Ni in place of one Ti atom 1.0 Å below the Si-terminated C49-TiSi2(021) surface, axes a < c < b
functional: rev-vdW-DF2
remark: this method missed its lab check on pure metals; the real surface would probably be partly covered by its own adatoms
substitution energy E_sub (Ni from FM bulk Ni, Ti to bulk Ti): 1.27 eV
ΔE_seg (this site minus the equivalent site at 4.5 Å depth): -1.20 eV

Hf_Ni in FM Ni(111) (site depth 4.0 Å)
functional: r2SCAN+rVV10 on rescaled rev-vdW-DF2 geometries
remark: the same calculation in rev-vdW-DF2 missed its lab check on pure metals
Hf_Ni defect formation energy (μ_Hf from solid Hf, μ_Ni from ferromagnetic bulk Ni): -0.78 eV

Zn substituting for one Zr atom at a depth of 1.1 Å in Si-terminated ZrSi2(021), unit-cell axes c < a < b, Zn not retained on the lattice site
functional: RPBE on rescaled rev-vdW-DF2 geometries
remark: the same calculation in rev-vdW-DF2 missed its lab check on pure metals
ΔE_sub (Zn from Zn(s), Zr to Zr(s)): 2.75 eV
ΔE_seg (this site minus the equivalent site at 4.6 Å depth): -1.13 eV

single Ni dopant replacing a host atom 0.3 Å under the Ru(10-11) surface
functional: rev-vdW-DF2
remark: this method missed its lab check on pure metals
substitution energy E_sub (Ni from FM bulk Ni, Ru to bulk Ru): -0.19 eV
ΔE_seg (this site minus the equivalent site at 4.4 Å depth): -0.57 eV

Si/Ti-terminated Ti5Si3(0001) with one outermost Si atom replaced by S
functional: RPBE on rescaled rev-vdW-DF2 geometries
remark: the same calculation in rev-vdW-DF2 missed its lab check on pure metals
E_sub (S from H2S(g) − H2(g), Si to Si(s)): -1.62 eV

single Nb-for-Ni substitution 0.2 Å under the mixed Al–Ni termination of NiAl(110)
functional: rev-vdW-DF2
remark: this method missed its lab check on pure metals
Nb_Ni defect formation energy (μ_Nb from solid Nb, μ_Ni from ferromagnetic bulk Ni): 1.77 eV
ΔE_seg (this site minus the equivalent site at 4.2 Å depth): -0.52 eV

one H atom replacing one Si atom 4.4 Å under the Si-terminated (112) face of MoSi2 in its tetragonal form, H at the vacancy edge, cost of creating the vacancy included
functional: BEEF-vdW on rescaled rev-vdW-DF2 geometries
remark: the same calculation in rev-vdW-DF2 missed its lab check on pure metals
H-for-Si substitution energy vs. ½ H2(g) and bulk Si: 2.63 eV

Zn on one N site 2.4 Å below the N-terminated ε-TaN(10-11) surface
functional: rev-vdW-DF2
remark: this method missed its lab check on pure metals
substitution energy of Zn for N, Zn from solid Zn, N returned to gaseous NH3 minus 3/2 H2: 6.46 eV
ΔE_seg (this site minus the equivalent site at 4.8 Å depth): -0.98 eV

Ge_Ni in NiSi(010) (Ni/Si-terminated, site depth 0.1 Å), lattice parameters b < a < c, Ge moves off the lattice site on relaxation
functional: RPBE on rescaled rev-vdW-DF2 geometries
remark: the same calculation in rev-vdW-DF2 missed its lab check on pure metals
Ge_Ni defect formation energy (μ_Ge from solid Ge, μ_Ni from ferromagnetic bulk Ni): 0.64 eV
ΔE_seg (this site minus the equivalent site at 5.0 Å depth): -2.42 eV

TiN(100) surface with one Ti atom 0.2 Å below it replaced by Ir
functional: RPBE on rescaled rev-vdW-DF2 geometries
remark: the same calculation in rev-vdW-DF2 missed its lab check on pure metals
ΔE_sub (Ir from Ir(s), Ti to Ti(s)): 5.18 eV
ΔE_seg (this site minus the equivalent site at 4.2 Å depth): -1.46 eV

Nb in place of one Al atom 2.1 Å below the Al/Ru-terminated RuAl(110) surface
functional: RPBE on rescaled rev-vdW-DF2 geometries
remark: the same calculation in rev-vdW-DF2 missed its lab check on pure metals
ΔE_sub (Nb from Nb(s), Al to Al(s)): -0.24 eV
ΔE_seg (this site minus the equivalent site at 4.2 Å depth): -0.06 eV

single Hf dopant replacing a host atom 0.7 Å under the Mo(111) surface
functional: r2SCAN+rVV10 on rescaled rev-vdW-DF2 geometries
remark: the same calculation in rev-vdW-DF2 missed its lab check on pure metals
ΔE_sub (Hf from Hf(s), Mo to Mo(s)): -0.19 eV
ΔE_seg (this site minus the equivalent site at 5.2 Å depth): -0.06 eV